First-principles data

ωB97M-V//r2SCAN+rVV10 gives SiMe3(NMe2) adsorbed on bare GaN(10-10) (coverage 1.01 per nm², reacted: split into SiC4H12N (on Ga and N) and CH3 (on Ga), 1 Si-C bond opened) (remark: not checked against measurements; other products may be lower) a reactive adsorption energy E<sub>ads</sub> vs. gas-phase adsorbate (more negative = stronger binding) of -3.85 eV. rev-vdW-DF2 gives F<sub>2</sub> adsorbed on Ru(0001) precovered with 1 ML H in fcc hollows (coverage 0.99 per nm², reacted: split into HF (with H from the surface, unbound) and F (on Ru), 1 F-F bond opened) (remark: not checked against measurements) a reactive adsorption energy E<sub>ads</sub> vs. gas-phase adsorbate (more negative = stronger binding) of -5.28 eV. ωB97M-V//r2SCAN+rVV10 gives tBuCOOH adsorbed on dried amorphous SiO2, with strained, exposed Si and 1.4 free OH per nm² (coverage 0.69 per nm², reacted: split into C5H9O2 (on Si) and H (on O), 1 O-H bond opened) (remark: the same calculation in r2SCAN+rVV10 missed its lab check; one small patch, and a learned potential made the glass; the surface is metastable, as it has a lower form; other products may be lower) a reactive adsorption energy E<sub>ads</sub> vs. gas-phase adsorbate (more negative = stronger binding) of -3.01 eV. rev-vdW-DF2//r2SCAN+rVV10 predicts that SiH<sub>3</sub>(NiPr<sub>2</sub>) adsorbed on hydroxylated wurtzite ZnO(10-10), with 3.0 terminal OH, 3.0 bridging OH and 3.0 H<sub>2</sub>O per nm² (coverage 0.75 per nm², reacted: SiC6H18N (with H from the surface, on O), 1 Si-H bond opened and 1 N-H bond formed) (remark: not checked against measurements; other products may be lower) has a reactive adsorption energy E<sub>ads</sub> vs. gas-phase adsorbate (more negative = stronger binding) of -0.76 eV. vdW-DF2 predicts that Sn(NMe2)4 adsorbed on bare CoSi2(111), ending in a Si-Co-Si trilayer (coverage 0.91 per nm², reacted: split into SnC6H18N3 (on Co and Si) and C2H6N (on Si), 1 Sn-N bond opened) (remark: not checked against measurements; other products may be lower) has a reactive adsorption energy E<sub>ads</sub> vs. gas-phase adsorbate (more negative = stronger binding) of -3.19 eV. HSE06-D3//r2SCAN+rVV10 gives HfCp(NMe2)3 adsorbed on bare Si0.5Ge0.5(100), with buckled dimers (p(2×2)) (coverage 0.82 per nm², reacted: split into HfC9H17N2 (on Ge) and C2H6N (on Si), 1 Hf-N bond opened) (remark: the same calculation in r2SCAN+rVV10 missed its lab check; one random arrangement of the alloy; other products may be lower) a reactive adsorption energy E<sub>ads</sub> vs. gas-phase adsorbate (more negative = stronger binding) of -3.03 eV. rev-vdW-DF2//r2SCAN+rVV10 gives ClF<sub>3</sub> at the mono-H-terminated Si(111) surface, one H per topmost Si (coverage 0.87 per nm², reacted: split into FCl (unbound) and 2 × F (on Si), 2 Cl-F bonds opened) (remark: not checked against measurements; other products may be lower) a reactive adsorption energy E<sub>ads</sub> vs. gas-phase adsorbate (more negative = stronger binding) of -5.79 eV. r2SCAN+rVV10 gives ClF<sub>3</sub> on the chlorinated rutile TiO<sub>2</sub>(110) surface carrying 2.6 terminal and 2.6 bridging Cl atoms per nm² (coverage 0.87 per nm², reacted: split into F2Cl (on Cl) and F (on Ti), 1 Cl-F bond opened) (remark: not checked against measurements; depends on the slab's thickness; other products may be lower) a reactive adsorption energy E<sub>ads</sub> vs. gas-phase adsorbate (more negative = stronger binding) of -1.65 eV. ωB97M-V//r2SCAN+rVV10 predicts that trisilylamine adsorbed on bare MgO(100) (coverage 0.71 per nm², reacted: 2 of its Si on 1 O, its N on 1 Mg, 3 of its H on 1 Mg, rearranged, and in the adsorbate 1 Si-H bond opened and 1 Si-H bond formed) (remark: not checked against measurements; other products may be lower) has a reactive adsorption energy E<sub>ads</sub> vs. gas-phase adsorbate (more negative = stronger binding) of -1.43 eV. HSE06-D3//r2SCAN+rVV10 predicts that adsorbed SiCl<sub>4</sub> on clean GaP(110) (coverage 0.80 per nm², reacted: split into SiCl3 (on P) and Cl (on Ga), 1 Si-Cl bond opened) (remark: the same calculation in r2SCAN+rVV10 missed its lab check; other products may be lower) has a reactive adsorption energy E<sub>ads</sub> vs. gas-phase adsorbate (more negative = stronger binding) of -1.78 eV. vdW-DF2 predicts that SF6 adsorbed on TiN(111), with a full layer of NH in the places of the next N (coverage 1.08 per nm², reacted: split into SF4 (unbound) and 2 × F (on Ti), 2 S-F bonds opened) (remark: not checked against measurements; an idealized termination; other products may be lower) has a reactive adsorption energy E<sub>ads</sub> vs. gas-phase adsorbate (more negative = stronger binding) of -5.01 eV. ωB97M-V//r2SCAN+rVV10 predicts that the HBr/β-Ga<sub>2</sub>O<sub>3</sub>(010) adsorption system, bare surface (coverage 0.73 per nm², reacted: split into Br (on Ga) and H (on O), 1 Br-H bond opened) (remark: not checked against measurements; the surface is metastable, as it has a lower form; other products may be lower) has a reactive adsorption energy E<sub>ads</sub> vs. gas-phase adsorbate (more negative = stronger binding) of -2.92 eV. rev-vdW-DF2 gives hexafluorobutadiene adsorbed on bare W(110) (coverage 0.88 per nm², reacted: split into 3 × F (on W) and C4F3 (on W), 3 C-F bonds opened) (remark: the same calculation in r2SCAN+rVV10 missed its lab check; other products may be lower) a reactive adsorption energy E<sub>ads</sub> vs. gas-phase adsorbate (more negative = stronger binding) of -8.52 eV. vdW-DF2 predicts that GaCl3 adsorbed on bare Mo(110) (coverage 0.89 per nm², reacted: split into Ga (on Mo) and 3 × Cl (on Mo), 3 Ga-Cl bonds opened) (remark: the same calculation in r2SCAN+rVV10 missed its lab check; counts from the monomer, though the vapour can be largely dimers) has a reactive adsorption energy E<sub>ads</sub> vs. gas-phase adsorbate (more negative = stronger binding) of -4.58 eV. rev-vdW-DF2//r2SCAN+rVV10 predicts that HF adsorbed on bare α-Al2O3(1-102) (coverage 0.82 per nm², reacted: split into F (on Al) and H (on O), 1 F-H bond opened) (remark: not checked against measurements) has a reactive adsorption energy E<sub>ads</sub> vs. gas-phase adsorbate (more negative = stronger binding) of -2.09 eV. HSE06-D3//r2SCAN+rVV10 gives SiCl<sub>4</sub> adsorbed on amorphous HfO<sub>2</sub> with 6.7 F per nm² (coverage 0.84 per nm², reacted: split into SiCl3 (on O) and Cl (on Hf), 1 Si-Cl bond opened) (remark: not checked against measurements; one small patch, and a learned potential made the glass; the surface is metastable, as it has a lower form; other products may be lower) a reactive adsorption energy E<sub>ads</sub> vs. gas-phase adsorbate (more negative = stronger binding) of -1.54 eV. r2SCAN+rVV10 predicts that GeH<sub>4</sub> adsorbed on the bare (110) facet of Ta (coverage 0.81 per nm², reacted: split into GeH (on Ta) and 3 × H (on Ta), 3 Ge-H bonds opened) (remark: this method missed its lab check) has a reactive adsorption energy E<sub>ads</sub> vs. gas-phase adsorbate (more negative = stronger binding) of -5.50 eV. r2SCAN+rVV10 predicts that SiCl<sub>2</sub> on bare C54-phase TiSi<sub>2</sub>(001) (coverage 0.64 per nm², reacted: split into Si (on Si and Ti) and 2 × Cl (on Ti), 2 Si-Cl bonds opened) (remark: not checked against measurements; the thin slab distorts; the surface is metastable, as it has a lower form; other products may be lower) has a reactive adsorption energy E<sub>ads</sub> vs. gas-phase adsorbate (more negative = stronger binding) of -4.70 eV. HSE06-D3//r2SCAN+rVV10 gives AlMe2Cl adsorbed on bare tetragonal SrTiO3(001), TiO2-ended (coverage 0.83 per nm², reacted: split into AlCH3 (on O and Sr), CH3 (on Ti) and Cl (on Ti), 1 Al-C and 1 Al-Cl bonds opened) (remark: not checked against measurements; the real surface's reconstruction is left out; counts from the monomer, though the vapour can be largely dimers; other products may be lower) a reactive adsorption energy E<sub>ads</sub> vs. gas-phase adsorbate (more negative = stronger binding) of -3.76 eV. r2SCAN+rVV10 predicts that BuPO3H2 adsorbed on hydroxylated monoclinic ZrO2(-111), with 4.5 bridging OH per nm² (coverage 0.75 per nm², reacted: split into C4H10PO3 (on Zr) and H (on O), 1 O-H bond opened) (remark: not checked against measurements; other products may be lower) has a reactive adsorption energy E<sub>ads</sub> vs. gas-phase adsorbate (more negative = stronger binding) of -2.92 eV. vdW-DF2 gives adsorbed F<sub>2</sub> on θ-phase TaN(0001) with every next-layer N site taken by NH (coverage 1.12 per nm², reacted: split into 2 × F (on Ta), 1 F-F bond opened) (remark: not checked against measurements; an idealized termination) a reactive adsorption energy E<sub>ads</sub> vs. gas-phase adsorbate (more negative = stronger binding) of -7.98 eV. rev-vdW-DF2 predicts that Cr(CO)<sub>6</sub> adsorbed on the bare (111) facet of Rh (coverage 1.01 per nm², reacted: split into CrC4O4 (on Rh) and 2 × CO (on Rh), 2 Cr-C bonds opened) (remark: the same calculation in r2SCAN+rVV10 missed its lab check; other products may be lower) has a reactive adsorption energy E<sub>ads</sub> vs. gas-phase adsorbate (more negative = stronger binding) of -3.86 eV. rev-vdW-DF2//r2SCAN+rVV10 predicts that Ti(NMe2)4 adsorbed on bare amorphous InGaZnO4 (coverage 0.86 per nm², reacted: split into TiC6H18N3 (on O and Zn) and C2H6N (on Ga), 1 Ti-N bond opened) (remark: not checked against measurements; one small patch, and a learned potential made the glass; other products may be lower) has a reactive adsorption energy E<sub>ads</sub> vs. gas-phase adsorbate (more negative = stronger binding) of -3.24 eV. HSE06-D3//r2SCAN+rVV10 gives ZnEt2 adsorbed on bare GaAs(110) (coverage 0.74 per nm², reacted: split into ZnC2H5 (on As) and C2H5 (on Ga), 1 Zn-C bond opened) (remark: the same calculation in r2SCAN+rVV10 missed its lab check; other products may be lower) a reactive adsorption energy E<sub>ads</sub> vs. gas-phase adsorbate (more negative = stronger binding) of -1.84 eV.